DFT results

| Formula | Symmetry | Theory | Mean electron effective mass [electron masses] |
|---|---|---|---|
| HfW2O8 | P213 | r²SCAN | 3.80 |
| Ru1 Se1 Te1 | Fdd2, No. 43 | r²SCAN | 1.10 |
| O8 P2 V3 | P21/c, No. 14 | r2SCAN+U | 0.83 |
| Ga2 In1 N3 | Cc, No. 9 | r²SCAN | 0.13 |
| Bi2 F12 Ra1 | P1, No. 1 | r²SCAN | 1.50 |
| Nd2 O5 Os1 | I4/m, No. 87 | r²SCAN | 0.95 |
| Cd1 Cl2 Cu2 O8 Te3 | P2/c, No. 13 | r2SCAN+rVV10 | 15.00 |
| Na1 P1 Sn1 | P3m1, No. 156 | r2SCAN+rVV10 | 0.29 |